First-principles data

## ZnO (P63mc) with Mo on 2.08% of the Zn sites (8.8×10²⁰ cm⁻³), periodic array of neutral dopants, at the undoped r2SCAN lattice, no spin-orbit coupling
TASK on r2SCAN geometries results
remark: not checked against measurements
mean energy of the lowest majority-spin Mo d level in the conduction band (above the valence band edge): 3.44 eV
bottom of the lowest majority-spin Mo d level in the conduction band (above the valence band edge): 3.25 eV
top of the lowest majority-spin Mo d level in the conduction band (above the valence band edge): 3.48 eV
electron occupancy of the lowest spin-up (majority) Mo d level in the conduction band: 10 %
share on Mo of the lowest majority-spin Mo d level in the conduction band: 63 %

## Mo-substituted ZnO (P63mc, Zn-site dopant fraction 2.78%, dopant concentration 1.2×10²¹ cm⁻³), periodic dopant array, charge state q = 0, cell fixed to the undoped r2SCAN lattice, local symmetry 3m, no SOC
LAK on r2SCAN geometries results
remark: not checked against measurements
mean energy of the lowest majority-spin Mo d level in the conduction band (above the valence band edge): 3.16 eV
bottom of the lowest majority-spin Mo d level in the conduction band (above the valence band edge): 2.98 eV
top of the lowest majority-spin Mo d level in the conduction band (above the valence band edge): 3.34 eV
electron occupancy of the lowest spin-up (majority) Mo d level in the conduction band: 4.0 %
share on Mo of the lowest majority-spin Mo d level in the conduction band: 56 %